{"compound": "gallium dangling bond back-bonded to three nitrogen atoms near the interface of SiO₂ on polar GaN faces", "system": "0.7 Å into the GaN from interface 1, the Ga face, (0001), of GaN against SiO2, total charge 0, reaction: Ga-H → bare Ga + H on a nearby anion", "method": "HISS", "remark": "one path at one site in one model; not checked against measurements", "EFS − EIS [eV]": 2.05}
{"compound": "O vacancy close to the interface of polar 4H-SiC surfaces with nitrided SiO₂", "system": "2.3 Å into the amorphous SiO2 from interface 1, the Si face, (0001), of 4H-SiC against nitrided SiO2, total charge +1, reaction: Si-H-Si → Si-Si + H on a nearby anion", "method": "HISS", "remark": "one path at one site in one model; the products have a lower arrangement; not checked against measurements", "EFS − EIS [eV]": 1.52}
{"compound": "an O vacancy near the interface of Al2SiO5 on GaN(0001)", "system": "1.1 Å into the amorphous Al2SiO5 from interface 2, the N face, (000-1), of GaN against Al2SiO5, total charge 0, reaction: among the atoms of the O vacancy + H2, a step that breaks Al-Si and H-H and forms Al-H, Al-H, Al-H, O-Si and Si-H", "method": "HSE", "remark": "one path at one site in one model; not checked against measurements", "EFS − EIS [eV]": -0.21}